DFT results

RPBE ΔSCF on r²SCAN+rVV10 geometries gives a surface Ir atom (bonded to 9 Ir, and to C of the adsorbate; 0.1 Å above the adsorbate-free surface's top heavy atom) beside the adsorbed product of the step SiMe3* → SiMe2* + Me* (earlier: SiMe3(NMe2) dissociates at its bond to NMe2) on bare Ir(111) (coverage 0.98 per nm²) (remark: its lab check passed, but had no case like this; the product may have lower forms) an Ir 4f7/2 core-level binding energy relative to E_F (calibrated against one experimental peak) of 60.52 eV and an Ir 4f7/2 binding energy shift relative to the substrate peak of -0.29 eV.